First-principles data

Rb6Cu3MnTa2Se4S8 (Fddd) / r²SCAN (remark: the magnetic order is undecided) / net moment 0.08 μB per atom
Co5SiB2 (I4/mcm) / r²SCAN (remark: the magnetic order is undecided) / largest atomic moment 1.25 μB / magnetisation 0.86 T / size of the spin polarisation at Fermi level 3 % / lead of parallel spins over the best other order 2 meV per magnetic atom
Si30BC28N (P3) / r²SCAN / volume 10.4 Å³ per atom
AlN (Pbca) / r²SCAN / mean surface energy of the equilibrium shape 2.09 J/m² / share of the equilibrium shape on its main form of face 40 % / flatness of the equilibrium shape 1.13 / elongation of the equilibrium shape 1.27 / sphericity of the equilibrium shape 0.86 / formation energy of a 5 nm particle -1.394 eV per atom
YSnI5(010) (C2/m) / r²SCAN / surface energy 0.09 J/m²
Ge4Te3S (P2/c) / HSE / theoretical band gap 0.67 eV
In8Ga6MoSiF32 (C2/m) / r²SCAN / net moment 0.00 μB per atom
Cs2HgSiTe4 (C2) / r2SCAN+rVV10 / net moment 0.00 μB per atom